Within HISS, a (110) slab of V-Mo compound V3Mo (space group Fm-3m, #225) (film 6.4 angstroms in thickness) (remark: doubtful: it includes the strain energy of another functional's geometry) is found to have an E_surf of 2.98 J/m2.

Within optB86b-vdW, a neutral Cl antisite on the Br site in a sheet of ZrBrCl (calculated in a cell of 36 atoms) (remark: doubtful) is found to have an E_vac − E_CBM of 3.22 eV.

Within HSE, Cs2SnBrCl3I2 (space group Fmm2, #42) is found to have a volume per atom of 39.3 Å3/atom.

Within LDA, a neutral Ir-on-Ta antisite in TaIrO4 (space group C2/m) (48-atom cell, from the pure elements) (remark: doubtful: it includes the strain energy of another functional's geometry) is found to have a formation energy of 8.62 eV.

A (001) slab of CaNi4Ge6 (calcium nickel germanide) (space group I-42m, #121) (film 8.7 angstroms in thickness) was studied in HSE, where its DOS within ~0.2 eV of EF equals 0.287 states/eV per atom.

A substitutional Na impurity at the Ca site in CaMg2Ti2O7 (calcium magnesium titanium oxide) (space group Imm2, #44) (substituted fraction x = 1/4) was studied in r²SCAN, where its a equals 3.929 Å, its unit-cell parameter b equals 16.50 Å, its cell parameter along the c axis equals 4.055 Å, its ⟨d⟩ from the doped site to its 8 NNs equals 2.692 Å and its ΔV_atom/V_atom equals -0.490 %.

Within r²SCAN, a neutral Au vacancy defect in Pt-Au compound PtAu4 (space group I4/m, #87) (Pt-rich limit, 30-atom supercell) is found to have a formation energy of 0.73 eV.

Within r²SCAN, a (010) slab of CuMnBiSe3 (copper manganese bismuth selenide) (space group P21/m, #11) (film 3.9 angstroms in thickness) (remark: not the ground state) is found to have a largest atomic spin magnetic moment of 4.415 μB.

the W-Ag compound WAg (space group Cmme, #67) was studied in OFR2 (remark: doubtful: it includes the strain energy of another functional's geometry), where its enthalpy of formation equals 0.33 eV/atom.

SnS (space group Cmc21) was studied in r²SCAN, where its computed direct band gap equals 1.382 eV. In experiments on SnS (orthorhombic, Pnma), the smallest direct gap is 1.3 eV (bulk).

Within HSE, ordered Al0.25Ga0.75P0.5Sb0.5 (space group Pm, #6) is found to have a computed band gap of 0.64 eV.

Within HSE12, BeCd3S2Te2 (space group R3m, #160) is found to have a computed direct band gap of 1.264 eV and a hole effective mass (harmonic mean over directions) of 0.337 m₀.

A (100) slab of SrRuSi3 (strontium ruthenium silicide) (space group I4mm, #107) (film 6.3 angstroms in thickness) was studied in MGGAC, where its work function equals 3.64 eV.

Within rMS-RPBEl, a (100) slab of GaI2 (gallium iodide) (space group C2, #5) (film 12.4 angstroms in thickness) is found to have an ionization potential (IP) of 6.47 eV.

Within GGA-PBEsol, the (10-11) surface of SrOs2O6 (space group P-31m) (10.2 Å film) is found to have a work function of 4.27 eV.

Within LDA, the Sc-Hf-Al compound Sc4HfAl2 (space group R-3m, #166) (remark: doubtful: it includes the strain energy of another functional's geometry) is found to have an enthalpy of formation of -0.21 eV/atom.

Within LDA, a (110) slab of Mg-Au-In compound MgAuIn (space group F-43m, #216) (film 6.8 angstroms in thickness) is found to have a work function of 4.09 eV.

A thin film exposing the (11-20) face of Sr-Al compound SrAl (~9 Å thick, outermost Al replaced by Ga) was studied in BEEF-vdW, where its work function equals 3.26 eV.

A substitutional Sc impurity at the Ti site (next to 7 Co and 7 Ti) in Ti-Co compound Ti4Co3 (space group R-3, #148) (substituted fraction x = 1/16) was studied in MACE-MPA-0 (machine-learned potential), where its energy of substitution equals 0.20 eV.

Within r²SCAN, a neutral Te vacancy defect (site 5 of 5) in Sn2Ge4SeTe5 (space group Pm, #6) (calculated in a cell of 48 atoms) is found to have an average outward displacement of the defect's nearest neighbors of -0.654 Å and a maximum host-atom displacement of 3.327 Å.

Within r²SCAN, double perovskite MgNd2TiO6 (remark: doubtful: it includes the strain energy of another functional's geometry) is found to have an enthalpy of formation of -3.58 eV/atom.

Within GGA-PBEsol, a neutral O interstitial in CaFeTeO6 (space group P312) (27-atom cell) is found to have a total magnetic moment per cell of 8 μB and a largest atomic spin magnetic moment of 1.782 μB.

the BeCd2SeTe2 (100) surface (space group I-4m2, #119) (film 6.4 angstroms in thickness) was studied in rev-vdW-DF2 (remark: doubtful: it includes the strain energy of another functional's geometry), where its E_surf equals 0.43 J/m2.

Within HSE06@PBE, the Cd6S5Te (100) surface (space group C2, #5) (film 12.6 angstroms in thickness) is found to have a computed band gap of 2.05 eV.

Within r²SCAN, a substitutional Si impurity at the Al site in Sr-Ga-Al compound SrGa3Al4 (space group P4/mmm, #123) (substituted fraction x = 1/16) is found to have a DOS within ~0.4 eV of EF of 0.248 states/eV per atom.

ordered Pt5In2.5Ga0.5 (space group P2/m, #10) was studied in r²SCAN, where its DOS within ~0.4 eV of EF equals 0.305 states/eV per atom, its Hill-averaged shear modulus GH equals 40.71 GPa, its E_Hill equals 113.7 GPa, its mixing enthalpy with respect to Pbam Pt5Ga3 and Pbam Pt5In3 equals -2.348 meV/atom, its Poisson's ratio (Hill) equals 0.397 and its longitudinal sound speed in the polycrystalline material equals 3.829 km/s.

A substitutional Sb impurity at the Te site in Ag2CdSnTe4 (silver cadmium tin telluride) (space group I-42m, #121) (substituted fraction x = 1/16) was studied in r²SCAN, where its energy of substitution equals 0.97 eV.

A (11-20) slab of ScZrSnC (scandium zirconium tin carbide) (space group P-6m2, #187) (film 6.7 angstroms in thickness) was studied in r2SCAN+D3(BJ)-ATM, where its E_surf equals 2.00 J/m2.

A neutral As interstitial in ordered GaP0.75As0.25 (space group Pm, #6) (vs. pure elements, 32 atoms/cell) was studied in HSE (remark: doubtful: it includes the strain energy of another functional's geometry), where its formation energy equals 4.32 eV.

the Mn-Rh-Pt compound MnRh3Pt (space group P21/m, #11) was studied in PET-OMat-S (machine-learned potential) (remark: not the ground state), where its volume per atom equals 13.8 Å3/atom.

Within HSE, a (100) slab of Sc-Pd compound Sc3Pd2 (space group P4/mbm, #127) (film 3.6 angstroms in thickness) is found to have a DOS within ~0.2 eV of EF of 0.519 states/eV per atom.

A thin film exposing the (100) face of YAl3O6 (yttrium aluminum oxide) (thickness ≈ 10 Å, indices referred to the ordered cell) was studied in LDA, where its ionization potential (IP) equals 5.56 eV.